DFT results

reaction cyclo[CH2CHCHCHCHCH]* → C6H6* + H* on Si-terminated Mo3Si(110) by rev-vdW-DF2 (remark: this method missed its lab check) => activation barrier from the adsorbed reactant 1.14 eV
zinc-blende InP in F-43m, interstitial P, charge +2, spin 1/2, about C3v symmetry by DD-PBE0 on HSE06 geometries (remark: this charge is never the stable one) => net spin on all the In atoms 0.15 electrons, net spin on all the P atoms 0.85 electrons